DFT results

[HISS] BN (space group #216), Mn substituting for B, spin magnetic moments of 1 and 2 μB in charge states +1 and 0, respectively, metastable in charge state 0 (remark: a lower electronic state was found; such values missed their lab check): relaxation energy (charge +1, from the geometry of charge 0) = 0.68 eV, Huang Rhys factor (charge +1, from the geometry of charge 0) = 9.3, effective phonon energy (charge +1, along the +1/0 configuration coordinate) = 64 meV, relaxation energy (charge 0, from the geometry of charge +1) = 0.68 eV, Huang Rhys factor (charge 0, from the geometry of charge +1) = 9.0, effective phonon energy (charge 0, along the +1/0 configuration coordinate) = 66 meV
[HSE06] zinc-blende AlSb, Ti substituting for Al (remark: unreliable, as a larger cell changes the relaxation energy greatly; this method missed its lab check on levels): relaxation energy (hole capture at charge -1) = 0.09 eV
[HSE06] sphalerite (SZn), S vacancy, total spin moment of 0 μB in the 0 charge state and 1 μB in the -1 charge state (remark: from an extrapolated curve; such values missed their lab check): relaxation energy (charge -1, from the geometry of charge 0) = 0.76 eV, Huang Rhys factor (charge -1, from the geometry of charge 0) = 46
[HISS] monoclinic O2Zr, As substituting for O, O site surrounded by 4 Zr atoms averaging 2.21 Å away, m_tot(q = +3) = 0 μB, m_tot(q = +2) = 1 μB, q = +2 not in its ground-state configuration (remark: it has rearranged away from the named sites; one charge is never the lowest (negative U); such values missed their lab check): relaxation energy (charge +3, from the geometry of charge +2) = 1.01 eV, Huang Rhys factor (charge +3, from the geometry of charge +2) = 21, effective phonon energy (charge +3, along the +3/+2 configuration coordinate) = 42 meV, effective phonon energy (charge +2, along the +3/+2 configuration coordinate) = 39 meV
[DD-r2SCAN] zinc-blende CdTe (space group #216), Ru substituting for Cd, spin magnetic moments of 3 and 4 μB in charge states +1 and 0, respectively, metastable in charge state +1 (remark: a lower electronic state was found; from an extrapolated curve; such values missed their lab check): relaxation energy (charge +1, from the geometry of charge 0) = 0.19 eV, Huang Rhys factor (charge +1, from the geometry of charge 0) = 23
[r2SCAN] hexagonal La2O3 (space group P-3m1), Fe on La's site, net spin 6 μB at charge +3 and 7 μB at charge +2, in a metastable form at charge +3 (remark: the same atoms are lower as another defect; may be a broken-symmetry spin state; the spin is unsure; a lower electronic state was found; from an extrapolated curve; such values missed their lab check): relaxation energy (charge +3, from the geometry of charge +2) = 0.96 eV, Huang Rhys factor (charge +3, from the geometry of charge +2) = 26
[r2SCAN] bixbyite In2O3 (space group #206), F substituting for O complexed with an In vacancy, 6-fold O-coordinated In site, mean distance 2.19 Å, total magnetic moment 1 μB for q = -1 and 0 μB for q = -2 (remark: one charge is never the lowest (negative U); such values missed their lab check): relaxation energy (charge -1, from the geometry of charge -2) = 0.49 eV, Huang Rhys factor (charge -1, from the geometry of charge -2) = 15, effective phonon energy (charge -1, along the -1/-2 configuration coordinate) = 22 meV, relaxation energy (charge -2, from the geometry of charge -1) = 0.88 eV, Huang Rhys factor (charge -2, from the geometry of charge -1) = 25, effective phonon energy (charge -2, along the -1/-2 configuration coordinate) = 30 meV
[HSE06] α-Al2O3, Ge substituting for Al complexed with an O vacancy, total spin moment of 1 μB in the 0 charge state and 0 μB in the -1 charge state (remark: such values missed their lab check): relaxation energy (charge 0, from the geometry of charge -1) = 1.26 eV, Huang Rhys factor (charge 0, from the geometry of charge -1) = 21, effective phonon energy (charge 0, along the 0/-1 configuration coordinate) = 51 meV, relaxation energy (charge -1, from the geometry of charge 0) = 1.28 eV, Huang Rhys factor (charge -1, from the geometry of charge 0) = 20, effective phonon energy (charge -1, along the 0/-1 configuration coordinate) = 53 meV
[DD-r2SCAN] rhombohedral AlLaO3 (space group #167), Al vacancy, total spin moment of 0 μB in the -1 charge state and 1 μB in the -2 charge state (remark: one charge is never the lowest (negative U); from an extrapolated curve; such values missed their lab check): relaxation energy (charge -1, from the geometry of charge -2) = 2.09 eV, relaxation energy (charge -2, from the geometry of charge -1) = 5.21 eV
[HISS] cubic O3Y2, Zn substituting for Y, 6-fold O-coordinated Y site, mean distance 2.28 Å, total magnetic moment 1 μB for q = -2 and 0 μB for q = -3 (remark: it has rearranged away from the named sites; one charge is never the lowest (negative U); such values missed their lab check): relaxation energy (charge -2, from the geometry of charge -3) = 1.56 eV, Huang Rhys factor (charge -2, from the geometry of charge -3) = 40, effective phonon energy (charge -2, along the -2/-3 configuration coordinate) = 35 meV, relaxation energy (charge -3, from the geometry of charge -2) = 1.41 eV, Huang Rhys factor (charge -3, from the geometry of charge -2) = 44, effective phonon energy (charge -3, along the -2/-3 configuration coordinate) = 28 meV
[HSE06] ordered Hf0.5Zr0.5O2 (space group #7), Y substituting for Zr complexed with a H interstitial, total spin moment of 0 μB in the 0 charge state and 1 μB in the -1 charge state (remark: one charge is never the lowest (negative U); from an extrapolated curve; such values missed their lab check): relaxation energy (charge -1, from the geometry of charge 0) = 0.89 eV, Huang Rhys factor (charge -1, from the geometry of charge 0) = 18
[HISS] wurtzite GaN (space group #186), Li substituting for Ga complexed with S substituting for N, total spin moment of 2 μB in the +1 charge state and 1 μB in the 0 charge state (remark: such values missed their lab check): relaxation energy (charge +1, from the geometry of charge 0) = 0.75 eV, Huang Rhys factor (charge +1, from the geometry of charge 0) = 18, effective phonon energy (charge +1, along the +1/0 configuration coordinate) = 36 meV, relaxation energy (charge 0, from the geometry of charge +1) = 0.84 eV, Huang Rhys factor (charge 0, from the geometry of charge +1) = 19, effective phonon energy (charge 0, along the +1/0 configuration coordinate) = 41 meV
[HSE06] tetragonal O3SrTi, Os substituting for Ti, total spin moment of 3 μB in the +1 charge state and 2 μB in the 0 charge state (remark: depends on the cell's size; may include a distortion of the host itself; such values missed their lab check): relaxation energy (charge +1, from the geometry of charge 0) = 0.85 eV, Huang Rhys factor (charge +1, from the geometry of charge 0) = 15, effective phonon energy (charge +1, along the +1/0 configuration coordinate) = 45 meV, relaxation energy (charge 0, from the geometry of charge +1) = 0.81 eV, Huang Rhys factor (charge 0, from the geometry of charge +1) = 14, effective phonon energy (charge 0, along the +1/0 configuration coordinate) = 47 meV
[HISS] 4H-CSi, Al substituting for C, hexagonal C site, spin moment 1 μB in charge state 0 and 0 μB in charge state -1, metastable in charge state -1 (remark: the same atoms are lower as another defect; such values missed their lab check): relaxation energy (charge 0, from the geometry of charge -1) = 0.41 eV, Huang Rhys factor (charge 0, from the geometry of charge -1) = 5.7, effective phonon energy (charge 0, along the 0/-1 configuration coordinate) = 63 meV, relaxation energy (charge -1, from the geometry of charge 0) = 0.42 eV, Huang Rhys factor (charge -1, from the geometry of charge 0) = 5.7, effective phonon energy (charge -1, along the 0/-1 configuration coordinate) = 67 meV
[DD-r2SCAN] rutile TiO2 (space group P42/mnm), F on O's site, net spin 0 μB at charge +1 and 1 μB at charge 0 (remark: depends on the cell's size; from an extrapolated curve; such values missed their lab check): relaxation energy (charge 0, from the geometry of charge +1) = 0.88 eV, Huang Rhys factor (charge 0, from the geometry of charge +1) = 22
[HISS] zinc-blende GaP (space group F-43m), P on Ga's site, net spin 0 μB at charge +2 and 1 μB at charge +1 (remark: such values missed their lab check): relaxation energy (charge +2, from the geometry of charge +1) = 0.68 eV, Huang Rhys factor (charge +2, from the geometry of charge +1) = 22, effective phonon energy (charge +2, along the +2/+1 configuration coordinate) = 30 meV, relaxation energy (charge +1, from the geometry of charge +2) = 0.40 eV, Huang Rhys factor (charge +1, from the geometry of charge +2) = 19, effective phonon energy (charge +1, along the +2/+1 configuration coordinate) = 20 meV